First-principles data

H$_{2}$(ads) → 2 H(ads) on Ir(111) covered with 1.9 CH$_{2}$CHCH$_{2}$ nm⁻², surface cell area 1.03 nm² / optB88-vdW//rev-vdW-DF2 (remark: not checked against measurements) / reaction energy (each species adsorbed separately): -0.73 eV
reaction RuCp2* → Ru(cyclo[CCHCHCHCH])(Cp)* + H* on Ru(0001) / RPBE//rev-vdW-DF2 (remark: this method puts whole depositions too far uphill) / reaction energy (each species adsorbed separately): -1.73 eV
hydroxylated α-cristobalite SiO$_{2}$(101) with 4.9 single silanols per nm², reaction O-Zr(NMe2)3* → O-ZrH(NMe2)2* + MeN=CH2 (β-hydride elimination; following O-H* + Zr(NMe2)4 → O-Zr(NMe2)3* + HNMe2; the grafted Zr is bonded to one O and one OH of the surface), 1.63 nm² surface cell / rev-vdW-DF2//r²SCAN+rVV10 (remark: not checked against measurements) / reaction energy (to the separated products): 2.27 eV / reaction energy (to the separated products, at the best site found): 2.19 eV / reaction energy (to the adsorbed products, before desorption): 1.33 eV / desorption energy of the gaseous product: 0.93 eV
the reaction Mo(CH2CHCHCH2)3* + O* → Mo(CH2CHCHCH2)2* + CH2CHCH(CH2)O* on Mo(110) / r²SCAN+rVV10//rev-vdW-DF2 (remark: this method puts whole depositions too far uphill) / reaction energy (each species adsorbed separately): 0.99 eV